Cu2CdGeTe4 (I-4) / PBE / formation energy -0.17 eV per atom
BaHg2As2 (I4/mmm), +1.2% uniaxial strain parallel to [110] / PBEsol / volume 25.6 Å³ per atom